Simulation summary

When an O vacancy near the interface of SiO2 on Si3N4 (model 2) (within a-SiO2, 2.2 Å beyond interface 1, first shell of 2 Si) is calculated with DFT-HSE06 (remark: one site in one model; this method missed its lab check), the +2/0 trap level above the valence band edge of amorphous Si3N4 is 0.16 eV, the trap depth below the conduction band of amorphous Si3N4, +2/0 transition is 4.28 eV, the +2/0 trap level above the valence band edge of amorphous SiO2 is 2.88 eV, the trap depth below the conduction band of amorphous SiO2, +2/0 transition is 4.59 eV, the 0/-1 trap level above the valence band edge of amorphous Si3N4 is 4.13 eV and the trap depth below the conduction band of amorphous Si3N4, 0/-1 transition is 0.31 eV. When the pre-reaction complex of the gas-phase ligand exchange CuI + AlH(CH3)2 → CuH + Al(CH3)2I (spin singlet) is calculated with PBE0-D3(BJ)//ωB97X-D3(BJ) (remark: not checked against measurements), the enthalpy relative to the separated reactants at 298 K is -134.8 kJ/mol. When the aqueous conversion of [Ce(H2P2O7)(H2O)7]⁺ (capped square antiprismatic, doublet, ligand bound by 2 phosphoryl O, protonated at phosphoryl O ×2) to [Ce(H2P2O7)(H2O)7]⁺ (dodecahedral, doublet, ligand bound by 1 phosphoryl O, protonated at phosphoryl O ×2) (ligand, in any protonation state: pyrophosphate) is calculated with ωB97M-V/SMD//B3LYP-D4 with no outer waters (remark: not checked against measurements), the Gibbs energy change under standard-state conditions at 25 °C is 14.7 kJ/mol. We ran LAK on r2SCAN geometries on an O atom (bonded to 2 In and 2 Zn; 2.93 Å from the defect) at an O vacancy holding two H (charge 0; as two H on metals; the missing O was bonded to 3 In; nearest metals In at 2.0 Å, In at 2.3 Å, In at 2.5 Å, Zn at 2.9 Å and In at 3.4 Å) in In-Zn-O in the amorphous phase (In:Zn at. ratio 5:1) (remark: such values missed their lab check; a learned potential made the glass) and found that its ¹⁷O quadrupolar coupling constant C_Q is -0.93 MHz. When interstitial C near the interface between nitrided SiO2 and the (11-20) face of 4H-SiC (2.3 Å into the 4H-SiC from interface 2, bonded to 1 C + 1 N + 1 Si at charge +2, bonded to 4 Si at charge -1) is calculated with HISS (remark: one site in one model; the defect moves or rebonds away from this site; the same calculation in HSE06 missed its lab check), the thermodynamic transition level ε(+1/0) relative to the 4H-SiC valence band maximum is 1.33 eV. We ran rev-vdW-DF2//r2SCAN+rVV10 on the reaction O-H* + O-Co(iPr-amd)* → (O)2Co* + HiPr-amd (later ligand exchange; following O-H* + Co(iPr-amd)2 → O-Co(iPr-amd)* + HiPr-amd; the grafted Co is bonded to one O of the surface; iPr-amd = N,N'-diisopropylacetamidinato) on OH-terminated amorphous SiO2 (4.1 OH/nm²) (lateral cell area of 1.45 nm²) (remark: not checked against measurements; its electronic state is in doubt; one patch of a glass that a learned potential made; the initial surface has a lower form; the reference surface isn't in its lowest form) and found that its ΔE_rxn (separated products, best site found) is 1.26 eV. We ran DFT-HSE06 on Y on Sn's site in rutile SnO2 (P42/mnm) (charge 0, spin 1/2, about Cs symmetry, nucleus: O with 2 Sn at 2.14 to 2.15 Å and 1 Y at 2.38 Å, with the most spin) and found that its isotropic hyperfine interaction with the oxygen-17 nucleus is -49.7 MHz, its uniaxial hyperfine constant b of the oxygen-17 nucleus (A∥ = a + 2b) is -129 MHz, its ¹⁷O quadrupole coupling constant is -13.9 MHz, its nuclear quadrupole coupling asymmetry η is 0.46, its N↑ − N↓ in the atom's Voronoi cell is 0.878 electrons and its l = 0 projected spin population in the atom's PAW sphere is 0.013 electrons. We ran ωB97M-V//ωB97X-D3(BJ) on the gas-phase dissociation Ti(OMe)4(OMe2) → Ti(OMe)3(OMe2) + OCH3 (remark: not checked against measurements) and found that its D_0 is 3.75 eV. When a Ga atom (bonded to 6 O; 3.10 Å from the defect) at interstitial H (charge -1; as H on metal; nearest metals Ga at 1.6 Å, Ga at 1.8 Å, Zn at 2.8 Å, Ga at 3.1 Å and In at 3.2 Å) in a-In–Ga–Zn–O with cation ratio In:Ga:Zn = 1:4:1 is calculated with DFT-r2SCAN (remark: not checked against measurements; a learned potential made the glass; usually not the lowest form at this charge; without the cell's charged background, about 0.2 eV higher per unit of positive charge; with the core hole its sign may differ), the initial-state Ga 1s core-level binding energy shift relative to the Ga average in the defect-free film is -0.09 eV and the Ga 1s BE shift (initial state only, same atom, defective minus pristine) is 0.05 eV. When the Vac_N–Ca_Al center in 2H-AlN (charge -2, atom: Al with 3 N at 1.92 to 1.98 Å, 1.9 Å from the defect) is calculated with PBEsol ΔSCF on r2SCAN geometries (remark: such values missed their lab check, which had only other elements), the Al 2p core-level shift relative to the perfect crystal is -1.55 eV. We ran r2SCAN + harmonic transition-state theory on interstitial oxygen diffusion in PtAl2 (Fm-3m, #225) (remark: not checked against measurements; the lowest interstitial has a host atom off its site, which may take a high barrier to reach; in the undisturbed crystal it would dissolve less, bind to vacancies more strongly and perhaps move faster; reaching this path from the most stable site may cost more) and found that its log10 of the diffusion coefficient in m²/s at 100 °C is -19.4, its log10 of the diffusion coefficient in m²/s at 400 °C is -14.2, its log10 of the diffusion coefficient in m²/s at 800 °C is -11.7, its Arrhenius activation energy E_a of diffusion at 400 °C is 0.87 eV and its log₁₀[D₀/(m² s⁻¹)] at 400 °C is -7.7. When an In atom (bonded to 6 O; 3.73 Å from the defect) at an O vacancy holding one H (charge -1; as H on metal; the missing O was bonded to 1 Ga and 3 Zn; nearest metals Zn at 1.7 Å, Ga at 2.1 Å, Zn at 2.5 Å, Zn at 2.8 Å and In at 2.8 Å) in a-In–Ga–Zn–O with cation ratio In:Ga:Zn = 2:1:2 is calculated with DFT-r2SCAN (remark: not checked against measurements; a learned potential made the glass; it may ionize in a larger cell; metals trap two of the electrons, and in HSE06 such forms are almost never as stable as charge +1; without the cell's charged background, about 0.2 eV higher per unit of positive charge; with the core hole its sign may differ), the initial-state In 1s core-level binding energy shift relative to the In average in the defect-free film is -0.28 eV and the In 1s BE shift (initial state only, same atom, defective minus pristine) is 0.09 eV. We ran rev-vdW-DF2 on the band of the Zr-O stretch of OH bonded to Zr (one mode per cell) at the reacting site after the step O-HfCl3* + H2O → O-HfCl2(OH)* + HCl (earlier: HfCl4 binds at O-H and loses Cl as HCl) on hydroxylated monoclinic ZrO2(-111) (bridging OH density 4.5 nm⁻²) (A_cell = 1.3 nm²) (remark: such values missed their lab check in r2SCAN+rVV10; the product may have lower forms; less sure, as it couples to atoms that were held) and found that its harmonic vibrational wavenumber ν̃ is 510 cm-1. We ran r2SCAN+rVV10 on graphene (free-standing) with a six-atom, single-ring vacancy, plus one O atom (remark: not checked against measurements; roughly relaxed, and needn't be a minimum or a saddle) and found that its energy of the atom held in the neck of the largest channel, relative to the free atom is -0.48 eV. We ran PBEsol on HSE06 geometries on Sb on Ge's site next to a vacancy of Ge in diamond-cubic Ge (Fd-3m) (at the measured lattice, charge -1, spin 1, about C3v symmetry, nucleus: Sb with 3 Ge at 2.66 Å, part of the defect, 3.36 Å from the atom with the most spin) (remark: the ground state is unsure; probably depends on the cell's size; the isotropic part lacks core polarization; in a test radical the isotropic part was over 25% off the all-electron value) and found that its A_iso(¹²¹Sb) is -21.5 MHz and its b(¹²¹Sb) (hyperfine convention A∥ = a + 2b) is 0.18 MHz. When the water-only wet etch step on an oxidized Hf nitride surface (cluster HfF3-NHHf(OH)3, Hf-N bond hydrolyzed) (hydrolysis in pure water, 3 additional explicit water molecules) is calculated with LC-ωPBE-D3(BJ)/SMD//B3LYP-D4 (remark: this method missed its lab check; includes the metal's uptake of water; the metal may hold too few waters; forms with a further bridge, which can be much lower, were left out), the reactant-complex free energy at 25 °C, referenced to the free reactants is -205.4 kJ/mol, the ΔG‡ (Hf–N cleavage, 25 °C, vs. separated reactants) is -140.1 kJ/mol and the Gibbs free energy of the product complex relative to the separated reactants at 25 °C is -235.5 kJ/mol. When the Be_Si–As_Si center in 4H-SiC (4H polytype, charge 0, spin 1/2, on the hexagonal site of Si and the quasi-cubic site of Si, about C1 symmetry, nucleus: C with 1 Be at 1.82 Å and 3 Si at 1.84 to 1.86 Å, 3.2 Å from the atom with the most spin) is calculated with r2SCAN on HSE06 geometries, the N↑ − N↓ in the atom's Voronoi cell is 0.057 electrons. We ran DFT-r2SCAN on P substituting for Al at the coincidence interface of RuAl(110) with N-terminated TiN(111) (substituting on the most compressed Al site, one solute atom per 1.64 nm², matched at 13:21 surface cells, rotated by 11.3°, TiN strained by 1.7% and -1.2%) (remark: not checked against measurements; an idealized interface, with no sites tried inside the TiN) and found that its energy change on moving the solute from a substitutional site in bulk RuAl to the segregation site is 0.89 eV. We ran DFT-r2SCAN on defect complex V_O + 2 F near the heterointerface of an amorphous HfO2 film on amorphous InGaZn4O7 (a-HfO2 side of interface 1, d = 1.8 Å) (remark: one site in one model; the defect moves or rebonds away from this site; a lower structure may be missing; not checked against measurements) and found that its F binding energy, positive when bound, referenced to 2 separate F_i 4.1 Å into a-HfO2, E_F at the VBM of a-InGaZn4O7 is 0.10 eV. When the transition state of the gas-phase protolysis WO2Cl2 + CH3CH(CH3)OH → WO2(CH3CH(CH3)O)Cl + HCl (S = 0 pathway) is calculated with ωB97X-D3(BJ), the absolute frequency of the imaginary mode is 670 cm-1 and the net charge of the first reactant fragment from Hirshfeld population analysis is -0.14 e. We ran PBE0-D3(BJ)//ωB97X-D3(BJ) on the gas-phase abstraction Cu(P(CH3)3)Cp + H → Cu(P(CH2)(CH3)2)Cp + H2 (remark: the same calculation in ωB97M-V missed its lab check on activation energies) and found that its ΔH‡ (298 K, doublet path, vs. separated reactants) is 20.5 kJ/mol. We ran harmonic transition-state theory on rev-vdW-DF2 on the reaction ScCp2Cl* → Sc(cyclo[CCHCHCHCH])CpCl* + H* on Al/Sc-terminated Al3Sc(111) precovered with 2.5 (Cp) per nm² (2.03 nm² cell) (remark: this method missed its lab check on clean surfaces' barriers; the surface itself rearranges; any barrier to entering the layer is left out; may be too fast, as any rise to the separated fragments isn't counted) and found that its log10 of the reactive sticking coefficient at 300 °C, neglecting site blocking by the layer is -6.4. When a Ga atom (bonded to 4 O; 3.02 Å from the defect) at interstitial H (charge +1; as a hydroxyl; nearest metals Zn at 2.4 Å, Zn at 2.4 Å, Zn at 2.4 Å, Zn at 2.7 Å and Ga at 2.7 Å) in Ga-Zn-O in the amorphous phase (Ga:Zn at. ratio 1:1) is calculated with HSE06 on r2SCAN geometries (remark: such values missed their lab check; a learned potential made the glass), the gallium-71 quadrupolar coupling C_Q is -16.7 MHz. We ran DFT-r2SCAN on the Ti_Si–C_Si center in beta-Si3N4 (P63/m, #176) (most stable geometry for each charge state) (remark: not checked against measurements) and found that its relaxation volume for q = +1, E_F at the VBM is 2.2 Å^3 and its charge-state +1 relaxation volume, Fermi level pinned to the conduction band edge is 4.5 Å^3. We ran r2SCAN+rVV10 on the reaction Pd* + 2 Cl* + CF3COOH(g) → Pd vacancy + PdCl(CF3COO)(g) + HCl(g) at a top Pd atom (originally bonded to 4 Cl) on (110)-oriented α-PdCl2 (A = 1.55 nm² per surface cell) (remark: this method missed its lab check on which materials etch) and found that its ΔE_overall per atom removed is 5.42 eV. We ran PBEsol ΔSCF on HSE06 geometries on an O atom (bonded to 1 Si at 1.61 Å, 1 Zr at 2.17 Å and 1 Hf at 2.49 Å; 2.9 Å from the defect's centre; 0.2 Å into the amorphous SiO2 from the interface) at an O vacancy with added Cl (charge 0; spin moment 1 μB; 0.6 Å into the orthorhombic Hf0.5Zr0.5O2 from the interface) in a stack of o-Hf0.5Zr0.5O2(100) on a-SiO2 (remark: atoms' shifts narrowly missed their lab check; one small model of the interface; the alloy is an ordered stand-in; includes this model's interface dipole) and found that its initial-state term of the O 1s binding-energy shift relative to the average line in the orthorhombic Hf0.5Zr0.5O2 without the defect is -0.08 eV and its final-state part of the O 1s CLS vs. the mean line in the interior of defect-free o-Hf0.5Zr0.5O2 is 0.54 eV. We ran r2SCAN on r2SCAN+rVV10 geometries on an F atom (bonded to Al of the surface; F-surface Al 1.66 Å) of the adsorbed product of the step WF5* → WF4* + F* (earlier: WF6 dissociates at its bond to F) on bare α-Al2O3(0001) (coverage 0.73 per nm²) (remark: the product may have lower forms) and found that its atoms-in-molecules (AIM) charge on F in the ground state is -0.86 e, its final-state Bader charge of F, including the core-hole charge is 0.02 e and its number of electrons gained by the adsorbate on core-hole formation from Bader analysis, which overestimates the charge transfer is 0.11. We ran DFT-r2SCAN on Nb_B in cubic BAs (remark: the spin is unsure) and found that its unpaired electron count at charge +2 is 0.0, its unpaired electron count at charge +1 is 1, its unpaired electron count at charge -1 is 1, its unpaired electron count at charge -2 is 0.0, its m_loc(Nb), q = +1, PAW-sphere projection is 0.35 μ_B and its m_loc(Nb), q = -1, PAW-sphere projection is 0.28 μ_B. We ran HSE06-D3(BJ)//r2SCAN+rVV10 on the etch step (*Si)SiH3 + *Si-H → *Si-*Si + SiH4(g) (SiH4 leaving, with a neighbour's H; once the site has reacted with 2 H2) on Si(110), with one H on each top Si atom (1.25 nm² cell) (remark: its k-points omit Γ, so the gap may be too wide; may include the relief of strain in an etched pit) and found that its calculated band gap E_g of the thin slab after reaction (surface states included, any gas-phase product removed) is 2.29 eV, its slab HOMO energy vs. vacuum after reaction, with any gas-phase product removed is -5.55 eV and its vacuum-referenced energy of the slab's lowest unoccupied state after reaction and desorption of any volatile product is -3.26 eV. We ran optB88-vdW on rev-vdW-DF2 geometries on an ordered monolayer of the thiol C11H22S (R-SH → RS* + ½ H2, R = undec-10-enyl) on clean cobalt (0001) surface (remark: not checked against measurements; a small difference, which magnifies errors) and found that its energy change per molecule added on taking the packing density from 3.81 to 4.76 per nm² (negative if energy is released) is -2.9 eV and its energy change per molecule added on taking the packing density from 4.76 to 5.44 per nm² (negative if energy is released) is -2.8 eV. We ran rev-vdW-DF2 on Si2H6* → 2 SiH3* on acac-precovered Rh(111) (1.9 acac/nm²) (1.57 nm² cell, acac: acetylacetonate) (remark: not checked against measurements; an adsorbed state may be short-lived; only a state on top of the layer, and a chemisorbed one may have been missed; it may split as it lands) and found that its reaction energy for separately adsorbed reactants and products is -3.76 eV. When an In atom (neighbours O at 2.06, 2.15, 2.20 and 2.25 Å; H at 1.77 Å; nearest metal Zn at 3.03 Å; 1.77 Å from the defect) at an O vacancy with one H 2.6 Å away (charge -1; as H on metal; the missing O was bonded to 2 In and 2 Zn; the metals nearest to the vacant site are Zn at 1.6 Å, In at 1.9 Å, In at 2.1 Å, Zn at 2.5 Å and Zn at 3.5 Å) in amorphous In-Ga-Zn oxide (In:Ga:Zn = 2:1:1) is calculated with LAK ΔSCF on r2SCAN geometries (remark: not checked against measurements; a learned potential made the glass; metals trap two of the electrons, and in HSE06 such forms are almost never as stable as charge +1; without the cell's charged background, about 0.2 eV higher per unit of positive charge), the In 3d chemical shift in binding energy, referenced to the average of all In sites in the defect-free film is -0.08 eV.